{"compound": "intermetallic Zr₃TaFe₈", "space_group": "R3m", "system": "(011̄2) surface plane", "method": "r²SCAN", "surface energy σ [J/m^2]": 2.47}